Computed values

r2SCAN+rVV10 run on lithium antimonate (LiSbO3) (R3c), (11-20) surface plane finished: ionization energy = 7.6 eV
r2SCAN run on (010) Cs2LiNbO4 surface (Cmc2_1) finished: ionization energy = 4.3 eV
r2SCAN run on CdIn2GeN4 (Pmn21), (110) surface finished: ionization energy = 5.2 eV
r2SCAN+rVV10 run on La2O2(O2) (C2/m), (11-1) surface plane finished: ionization energy = 5.1 eV